Ga1 Ti2 (P6₃/mmc, #194); LDA; density of states within about 0.2 eV of the Fermi level: 1.213 states/eV per atom